{"formula": "YScNb2O8", "sg": "P2", "case": "neutral Y-on-Nb antisite (6-fold site), 24-atom cell", "xc": "HSE06 hybrid DFT", "calculated maximum gap around the Fermi energy [eV]": 2.790, "calculated HOMO-LUMO energy gap ΔE_HL [eV]": 0.598, "total spin magnetic moment of the cell [μ_B]": 2, "maximum local spin moment [μ_B]": 0.382}
{"formula": "SSe3Sn2", "sg": "#7", "case": "isolated sheet, N = 2 layers", "xc": "HSE06@PBE", "calculated E_g [eV]": 1.51}